r2SCAN+rVV10 gives RbZnP in P4/nmm a CBM effective mass of 0.25 m_e. r2SCAN predicts that Ra2AcTaO6 in R-3 has a CBM effective mass of 0.73 m_e. r2SCAN+rVV10 gives MnGe3Se4 in R3m a CBM effective mass of 0.28 m_e. r2SCAN gives Li4ZnP2 in R3m a CBM effective mass of 0.40 m_e. r2SCAN+rVV10 gives TlIn3I2Br2 in Pmm2 a CBM effective mass of 0.25 m_e. r2SCAN predicts that Ra2TiO4 in I4/mmm has a CBM effective mass of 0.77 m_e. r2SCAN gives montroydite (HgO) in Pnma a CBM effective mass of 1.23 m_e. r2SCAN gives sodium antimonate in R-3c a CBM effective mass of 0.47 m_e. r2SCAN+D4 gives TiIrBi in F-43m a CBM effective mass of 0.53 m_e. r2SCAN+rVV10 predicts that NaMnBi in P4/nmm has a CBM effective mass of 1.09 m_e. r2SCAN+rVV10 predicts that In3AsSe3 in P63mc has a CBM effective mass of 0.16 m_e. r2SCAN+rVV10 predicts that BaPbS2 in P4/mmm has a CBM effective mass of 0.22 m_e.